Formula, Case, Theory, Remark, Result
amorphous InGaZnO4 quenched at 3 K/ps, "O atom (bonded to 3 In and 1 Ga; 3.10 Å from the defect) at an O vacancy holding two H (charge 0; as two H on metals; the missing O was bonded to 2 In and 1 Zn; nearest metals In at 2.0 Å, In at 2.1 Å, Zn at 2.2 Å, Ga at 2.9 Å and Zn at 3.3 Å)", HSE06 on r2SCAN geometries, such values missed their lab check; a learned potential made the glass, nuclear quadrupole coupling constant C_Q of ¹⁷O 1.89 MHz
gaseous In(SH), name: (sulfanyl)indium, ωB97M-V//ωB97X-D3(BJ), not checked against measurements, IP_vert 8.52 eV; adiabatic IE 8.53 eV; vertical electron affinity 0.36 eV; EA_adiab 0.44 eV; vertical detachment energy of the anion 0.47 eV
baddeleyite-type HfO2, "(Si_Hf + N_O) complex, charge +2, spin 1/2, on the O site with 3 Hf at a mean 2.08 Å, about C1 symmetry, nucleus: Si with 4 O at 1.71 to 1.78 Å and 1 N at 1.82 Å, part of the defect, 1.82 Å from the atom with the most spin", r2SCAN on HSE06 geometries, the isotropic part lacks core polarization, Si-29 contact hyperfine constant 26.4 MHz; b(²⁹Si) (A∥ = a + 2b) -0.65 MHz
"loss of one I atom from adsorbed MoOI3 to the Mo(321) surface, leaving MoOI2* and I*", -, RPBE//rev-vdW-DF2, "a pose with a barely broken bond is lower; the barrier may be too low, as DFT didn't follow the whole path", transition-state energy relative to the adsorbed reactant 0.03 eV
gaseous AlH(NH2)⁺, "singlet, cation of: amidohydridoaluminium", ωB97X-D3(BJ), -, Hirshfeld atomic charge of Al 1.04 e; Hirshfeld charge of the monatomic H ligand on the Al center -0.03 e; Hirshfeld group charge q(NH2) of the amido ligand -0.01 e
"GaN (10-10) surface, otherwise clean", "reaction CH3* + H* → CH4(g) (recombinative desorption) at two top atoms that surface each other across a trough (Ga-CH3 and N-H), 1.32 nm² simulation cell", rev-vdW-DF2//r2SCAN+rVV10, r2SCAN+rVV10 missed its lab check on barriers, "forward reaction barrier, Ea,fwd 1.45 eV; Eb,rev referenced to the adsorbed products 0.67 eV"
"amorphous mixed oxide of indium, gallium and zinc in the atomic proportions 2:1:3", "interstitial H (charge 0; as H on metal; nearest metals Zn at 1.7 Å, Zn at 1.7 Å, Zn at 2.6 Å, Zn at 2.8 Å and Zn at 3.1 Å)", DFT-r2SCAN, not checked against measurements; a learned potential made the glass; this form is never the stable one in HSE06, "second-moment width √M2 of the full In, Ga and H ESR hyperfine envelope 8.3 mT; rms width of the whole ESR spectrum from In, Ga and H hyperfine coupling with the dominant nucleus omitted 5.3 mT; participation ratio (PR) of the spin density as a fraction of a roughly 160-atom cell 0.091"
diamond cubic Si, "Pd_Si center, charge-neutral", DFT-r2SCAN, "rough, as its electronic state depends on the k-points", nearest-neighbor Pd–Si distance (2 Si atoms) 2.34 Å; palladium–silicon separation for the 3rd to 4th closest neighbouring silicon atoms 2.36 Å